First-principles data

| Compound | Symmetry | System | Method | Remark | Result | measured |
|---|---|---|---|---|---|---|
| trigonal Hf1 S1 Se1 | P3m1 | nanosheet, N = 3 layers | LDA | - | electron affinity 5.5 eV | - |
| trigonal Hg1 S3 Zn2 | P3m1 | - | HSE06@PBE | - | calculated widest gap near the Fermi level 1.316 eV; calculated gap between filled and empty levels 1.316 eV | - |
| (110)-oriented orthorhombic Hf1 Si1 Te4 surface | Cmc2$_1$ | film thickness 11.4 Å | LAK | - | electron affinity 4.1 eV | - |
| rhombohedral C2 Hf1 Nb1 | R$\bar{3}$m | neutral Nb vacancy, 28-atom cell, chemical potentials of the pure elements | MACE-MPA-0 (machine-learned potential) | - | defect formation energy 6.0 eV | - |
| (010)-oriented orthorhombic Ge1 Pd1 Pt1 Si1 surface | Pmc2$_1$ | film thickness 12.2 Å | r2SCAN+SOC | doubtful: it includes the strain energy of another functional's geometry | surface energy 1.6 J/m² | - |
| (100)-oriented tetragonal Li1 O6 Re1 Sr2 surface | I4/m | film thickness 8.3 Å | PBEsol | - | surface energy 1.2 J/m² | - |
| InGa4P2As3 | R3m | - | PBE | - | calculated gap between filled and empty levels 0.000 eV | - |
| cubic europium sulfide | Fm$\bar{3}$m | - | LDA | - | calculated band gap 0.0 eV | optical gap = 1.64 eV (298 K, absorption edge, optical absorption) |
| fluorite-type Al$_2$Cu | - | substitutional Ge on the Al site, with 25% germanium | TPSS | - | density of states within about 0.4 eV of the Fermi level 0.266 states/eV per atom | - |
| rhombohedral Al1 In1 O3 | R32 | substitutional N on the O site (4-fold site), with 4.17% nitrogen | PBE+D3 | - | net spin moment of the cell 1 μB; largest spin moment on one atom 0.800 μB | - |
| (101)-oriented tetragonal ordered Sr$_{0.5}$Ba$_{0.5}$H$_2$ surface | P4/mmm | film thickness 14.1 Å | PBE | - | electron affinity 2.8 eV | - |
| Bi2 Ge1 Te4 | - | neutral antisite Ge on the Te sublattice (next to 6 Bi) in a sheet, in-plane strain ε$_{xx}$ = ε$_{yy}$ = +3%, 28 atoms per cell, elemental reference states | MACE-MPA-0 (machine-learned potential) | - | defect formation energy 1.6 eV | - |
| willemite-II silicon nitride | I$\bar{4}$3d | substitutional C on the N site, 1 out of 16 | r2SCAN+rVV10 | - | net spin moment of the cell 1 μB; largest spin moment on one atom 0.383 μB | - |
| rutile-type PdF2 | P42/mnm | (001) surface, 3.5 Å film | PBE | - | calculated band gap 0.0 eV | - |
| triclinic Ir3 Se4 Te4 | P$\bar{1}$ | - | rev-vdW-DF2 | - | density of states within about 0.4 eV of the Fermi level 0.339 states/eV per atom | - |
| NbSSe | - | sheet | r²SCAN | doubtful | work function 4.9 eV | - |
| TlInN2 | P3m1 | neutral In-on-Tl antisite (site 2 of 2), 32-atom cell, from the pure elements | PBE+D3(BJ) | doubtful: it includes the strain energy of another functional's geometry | defect formation energy -1.8 eV | - |
| trigonal C4 Mo1 Si3 | P3m1 | substitutional Sb on the Si site (site 3 of 3), 1 out of 12 | r²SCAN | - | substitution energy 3.4 eV | - |
| monoclinic scandium tantalate | Pc | - | PBE | - | mean electron mass 1.32 electron masses | - |
| NbTiO4 | I-4m2 | - | r²SCAN | - | density of states within about 0.2 eV of the Fermi level 0.432 states/eV per atom; spin polarisation near the Fermi level 76.05 %; largest spin moment on one atom 0.372 μB | - |
| monoclinic Ga3 Se1 Te2 | Cm | nanosheet, layer count 1 | PBE+D3(BJ) | - | energy of formation -0.3 eV per atom | - |
| hexagonal ordered Mo$_{0.5}$W$_{0.5}$Te$_2$ | P$\bar{6}$m2 | neutral antisite W on the Te sublattice (next to 3 W), 24-atom cell, chemical potentials of the pure elements | rev-vdW-DF2 | - | defect formation energy 4.4 eV | - |
| rhombohedral C5 Si3 Ta2 | R3m | neutral C vacancy (site 2 of 5), 40-atom cell, chemical potentials of the pure elements | PET-OMat-S (machine-learned potential) | - | defect formation energy 0.7 eV | - |
| (010)-oriented orthorhombic ordered Sc$_{0.5}$Al$_{0.5}$N surface | Pmmn | film thickness 6.5 Å | LDA | - | ionization potential 4.3 eV | - |
| monoclinic ordered Si$_{2.5}$Ge$_{0.5}$N$_4$ | Pm | neutral N vacancy (site 7 of 8), 42-atom supercell | LDA | doubtful: the moment doesn't fit the electron count, so bands are partly filled on this k-mesh | net spin moment of the cell 0.555 μB; largest spin moment on one atom 0.192 μB | - |
| Bi1 S1 Sc1 Te2 | - | substitutional Zn on the Sc site in a sheet, with 25% zinc | r²SCAN | doubtful: the moment doesn't fit the electron count, so bands are partly filled on this k-mesh | calculated widest gap near the Fermi level 1.067 eV; calculated gap between filled and empty levels 0.000 eV | - |
| CdZn2SSe2 | Cm | (010) surface, 6.1 Å film | PBE | - | ionization potential 5.8 eV | - |
| tetragonal ordered YSc$_{0.5}$Al$_{0.5}$N$_2$ | I4/mmm | - | PBE | - | volume 13 Å³ per atom | - |
| rhombohedral Al2 La1 Lu1 O6 | R3 | - | PBE | - | volume 11 Å³ per atom | - |
| Zn2SSe | P3m1 | (11-20) surface, 5.8 Å film | PBE+D4 | - | calculated band gap 2.6 eV | - |
| In2TeSe | R3m | sheet, 2 layers | PBE+D3(BJ) | doubtful | electron affinity 4.8 eV | - |
| NaBi | P4/mmm | neutral Na-on-Bi antisite, 32-atom cell, Bi-rich | MACE-MPA-0 (machine-learned potential) | - | defect formation energy 0.9 eV | - |